Calculated properties

With DFT-LDA, we obtain for ordered In0.5Ga0.5As (Cmmm, No. 65) (remark: doubtful: it includes the strain energy of another functional's geometry) a mixing enthalpy with respect to P42/mnm InAs and P42/mnm GaAs of 12.27 meV/atom.
Calculations on ordered In0.25Ga0.75As (Amm2, No. 38) with B1WC (remark: doubtful: it includes the strain energy of another functional's geometry) yield a mixing enthalpy with respect to P42/mnm InAs and P42/mnm GaAs of 17.59 meV/atom.